Simulation summary

the reactant complex of the gas-phase oxidative addition Ru(CH2CHCHCH2)(CO)2 + HI → RuH(CH2CHCHCH2)I(CO)2, singlet by ωB97X-D3(BJ) → length of the I–H bond that is cleaved in the reaction 1.62 Å, Mayer bond index of the I-H bond that the reaction cleaves 0.95, d(Ru–I) for the bond formed by the reaction 2.69 Å, Mayer bond order (MBO) of the Ru–I bond created during the reaction 0.55, d(Ru–H) for the bond formed by the reaction 3.49 Å, Mayer bond order (MBO) of the Ru–H bond created during the reaction 0.00